Crystal & Symmetry & System & Theory & Average volume per atom [Å^3/atom] \\
\hline
C$_{2}$H$_{7}$N$_{3}$S$_{2}$ & P$\bar{1}$ & at 1 GPa & r²SCAN+D3(BJ) & 9.2 \\
Sn5Se4Te & Immm & - & r2SCAN & 28.3 \\